Computed values

When the reaction N2H4(g) + C2H5* → N2H3* + C2H6(g) (exchange with a surface group; the molecule's H atom bonds to the surface group's C atom, and the rest of the molecule stays on the surface) at a surface Ga atom on otherwise H-covered GaN(0001) (H on three top atoms in four, a neighbouring Ga bears H, 1.05 nm² cell) is calculated with r2SCAN+rVV10, the Bader charge of the reacting C atom at the transition state is -0.39 e, the Bader charge of the reacting N atom at the transition state is -0.89 e and the Bader charge of the reacting H atom at the transition state is 0.31 e.